Simulation summary

Crystal, Space group, Case, Method, Formation energy [eV/atom]
CaZr2Ir2, I4/mmm, -, r²SCAN, -0.78
NbNi2Se3, P21/m, -, r²SCAN, -0.64
CrTeCl, #156, -, r²SCAN+rVV10, -0.94
Ti3Bi, Cmcm, no spin, r²SCAN, -0.14